DFT results

Formula  System  Method  Remark  Result
a-InGaZnO4 (cooling rate 270 K/ps)  O atom (bonded to 2 In and 1 Ga; 3.20 Å from the defect) at an O vacancy holding one H (charge +1; as H on metal; the missing O was bonded to 2 In, 1 Ga and 1 Zn; nearest metals In at 2.0 Å, Zn at 2.2 Å, In at 2.8 Å, Ga at 3.3 Å and Ga at 3.5 Å)  r2SCAN  not checked against measurements; a learned potential made the glass; includes a lasting rearrangement of the glass; without the cell's charged background, about 0.2 eV higher per unit of positive charge; with the core hole its sign may differ  initial-state oxygen 1s core-electron binding energy minus its mean value in the film without defects 0.07 eV; defect-induced initial-state shift in the O 1s binding energy of the same atom 0.25 eV
amorphous In-Ga-Zn oxide (In:Ga:Zn = 2:1:2)  O atom (bonded to 2 In and 2 Zn; 3.23 Å from the defect) at an O vacancy (charge 0; the missing O was bonded to 2 In and 2 Zn; nearest metals Zn at 1.6 Å, Zn at 1.7 Å, In at 1.9 Å, In at 2.6 Å and Ga at 3.4 Å)  r2SCAN  not checked against measurements; a learned potential made the glass; with the core hole its sign may differ  initial-state oxygen 1s core-electron binding energy minus its mean value in the film without defects -0.02 eV; defect-induced initial-state shift in the O 1s binding energy of the same atom 0.02 eV
amorphous In-Ga-Zn oxide (In:Ga:Zn = 2:1:1)  O atom (bonded to 3 In and 1 Ga; to 2 In and 1 Ga without the defect; 3.71 Å from the defect) at an O vacancy (charge +2; the missing O was bonded to 1 In, 1 Ga and 2 Zn; nearest metals Zn at 1.9 Å, In at 2.4 Å, Zn at 2.8 Å, Ga at 2.8 Å and Ga at 3.6 Å)  r2SCAN  not checked against measurements; a learned potential made the glass; includes a lasting rearrangement of the glass; without the cell's charged background, about 0.2 eV higher per unit of positive charge; with the core hole its sign may differ  initial-state oxygen 1s core-electron binding energy minus its mean value in the film without defects 0.38 eV; defect-induced initial-state shift in the O 1s binding energy of the same atom 0.49 eV
Ga2O3 in the amorphous phase  O atom (bonded to 3 Ga; 3.63 Å from the defect) at an O vacancy holding two H (charge +2; as one H on metal and a hydroxyl; the missing O was bonded to 4 Ga; nearest metals Ga at 1.8 Å, Ga at 2.1 Å, Ga at 2.2 Å, Ga at 2.4 Å and Ga at 3.3 Å)  r2SCAN  not checked against measurements; a learned potential made the glass; without the cell's charged background, about 0.2 eV higher per unit of positive charge; with the core hole its sign may differ  initial-state oxygen 1s core-electron binding energy minus its mean value in the film without defects -0.29 eV; defect-induced initial-state shift in the O 1s binding energy of the same atom 0.42 eV
amorphous In-Zn oxide (In:Zn = 1:2)  O atom (bonded to 1 In and 3 Zn; to 2 In and 2 Zn without the defect; 3.37 Å from the defect) at an O vacancy holding one H (charge -1; as H on metal; the missing O was bonded to 1 In and 2 Zn; nearest metals Zn at 1.8 Å, Zn at 2.0 Å, In at 2.2 Å, In at 3.2 Å and Zn at 3.3 Å)  r2SCAN  not checked against measurements; a learned potential made the glass; it may ionize in a larger cell; metals trap two of the electrons, and in HSE06 such forms are almost never as stable as charge +1; without the cell's charged background, about 0.2 eV higher per unit of positive charge; with the core hole its sign may differ  initial-state oxygen 1s core-electron binding energy minus its mean value in the film without defects 0.11 eV; defect-induced initial-state shift in the O 1s binding energy of the same atom -0.04 eV
amorphous In-Zn oxide (In:Zn = 1:1)  O atom (bonded to 3 In and 1 Zn; 3.05 Å from the defect) at an O vacancy holding one H (charge +1; as H on metal; the missing O was bonded to 1 In and 3 Zn; nearest metals Zn at 1.9 Å, Zn at 2.0 Å, Zn at 2.1 Å, Zn at 2.7 Å and In at 3.0 Å)  r2SCAN  not checked against measurements; a learned potential made the glass; includes a lasting rearrangement of the glass; without the cell's charged background, about 0.2 eV higher per unit of positive charge; with the core hole its sign may differ  initial-state oxygen 1s core-electron binding energy minus its mean value in the film without defects 0.42 eV; defect-induced initial-state shift in the O 1s binding energy of the same atom 0.02 eV
amorphous ternary oxide containing gallium and zinc in a mole ratio of 1 to 2  O atom (bonded to 2 Ga and 1 Zn; 3.54 Å from the defect) at an O vacancy (charge +2; the missing O was bonded to 1 Ga and 2 Zn; nearest metals Zn at 2.1 Å, Ga at 2.5 Å, Zn at 2.5 Å, Ga at 2.6 Å and Ga at 3.7 Å)  r2SCAN  not checked against measurements; a learned potential made the glass; without the cell's charged background, about 0.2 eV higher per unit of positive charge; with the core hole its sign may differ  initial-state oxygen 1s core-electron binding energy minus its mean value in the film without defects 0.19 eV; defect-induced initial-state shift in the O 1s binding energy of the same atom -0.09 eV
amorphous ternary oxide containing indium and gallium in a mole ratio of 1 to 1  O atom (bonded to 3 In and 1 Ga; to 2 In and 1 Ga without the defect; 3.76 Å from the defect) at interstitial H (charge -1; as H on metal; nearest metals Ga at 1.8 Å, In at 2.0 Å, In at 2.7 Å, In at 3.1 Å and In at 3.4 Å)  r2SCAN  not checked against measurements; a learned potential made the glass; usually not the lowest form at this charge; includes a lasting rearrangement of the glass; without the cell's charged background, about 0.2 eV higher per unit of positive charge; with the core hole its sign may differ  initial-state oxygen 1s core-electron binding energy minus its mean value in the film without defects -0.26 eV; defect-induced initial-state shift in the O 1s binding energy of the same atom 0.18 eV
a-In–Ga–Zn–O with cation ratio In:Ga:Zn = 1:1:4  O atom (neighbours Ga at 1.84 Å (which has 4 O), Zn at 1.99 Å (4 O), Zn at 2.02 Å (4 O)), defect-free, melt-quenched sample 1  r2SCAN  not checked against measurements; a learned potential made the glass  initial-state oxygen 1s core-electron binding energy minus its mean value in the film without defects -0.30 eV
amorphous In-Ga-Zn oxide (In:Ga:Zn = 2:2:1)  O atom (bonded to 2 In and 1 Ga; 3.04 Å from the defect) at interstitial H (charge +1; as a hydroxyl; nearest metals Ga at 2.5 Å, Zn at 2.6 Å, In at 2.8 Å, In at 2.8 Å and In at 3.0 Å)  r2SCAN  not checked against measurements; a learned potential made the glass; without the cell's charged background, about 0.2 eV higher per unit of positive charge; with the core hole its sign may differ  initial-state oxygen 1s core-electron binding energy minus its mean value in the film without defects -0.30 eV; defect-induced initial-state shift in the O 1s binding energy of the same atom 0.10 eV
amorphous In-Ga-Zn oxide (In:Ga:Zn = 1:2:1)  O atom (neighbours Ga at 1.88 Å (which has 4 O), Ga at 1.93 Å (4 O), In at 2.11 Å (6 O), In at 2.51 Å (6 O); 2.37 Å from the defect) at an O vacancy holding one H (charge -1; as H on metal; the missing O was bonded to 1 In and 2 Ga; nearest metals In at 1.6 Å, Ga at 1.7 Å, Ga at 2.0 Å, Zn at 3.4 Å and In at 3.8 Å)  r2SCAN  not checked against measurements; a learned potential made the glass; metals trap two of the electrons, and in HSE06 such forms are almost never as stable as charge +1; without the cell's charged background, about 0.2 eV higher per unit of positive charge; with the core hole its sign may differ  initial-state oxygen 1s core-electron binding energy minus its mean value in the film without defects -0.45 eV; defect-induced initial-state shift in the O 1s binding energy of the same atom -0.33 eV
amorphous ternary oxide containing gallium and zinc in a mole ratio of 2 to 1  O atom (bonded to 2 Ga and 1 Zn; 3.04 Å from the defect) at an O vacancy holding one H (charge -1; as H on metal; the missing O was bonded to 3 Ga; nearest metals Ga at 1.8 Å, Ga at 2.4 Å, Ga at 2.5 Å, Ga at 2.6 Å and Zn at 3.0 Å)  r2SCAN  not checked against measurements; a learned potential made the glass; metals trap two of the electrons, and in HSE06 such forms are almost never as stable as charge +1; without the cell's charged background, about 0.2 eV higher per unit of positive charge; with the core hole its sign may differ  initial-state oxygen 1s core-electron binding energy minus its mean value in the film without defects -0.72 eV; defect-induced initial-state shift in the O 1s binding energy of the same atom -0.32 eV